{"compound": "Cd₂Fe₃Si", "space_group": "R3̄m", "method": "DFT-LDA", "remark": "doubtful: it includes the strain energy of another functional's geometry", "enthalpy of formation [eV atom⁻¹]": 0.10}